La-Ru-Ir compound La2RuIr3 (P6_3/mmc, hexagonal) by PBEsol+DMFT => maximum long-time d-shell magnetic moment in the paramagnetic phase 0.168 μB, largest instantaneous d-electron local moment 1.569 μB, ratio of the quasiparticle effective mass to the band mass 1.075